| Formula | Space group | Method | Result |
|---|---|---|---|
| B46C13 | P1, triclinic | r2SCAN | Young modulus 520 GPa |
| stannite CZSiS | I-42m, tetragonal | HSE06 | Young modulus 95 GPa; modulus of elasticity in shear 36 GPa; incompressibility 80 GPa |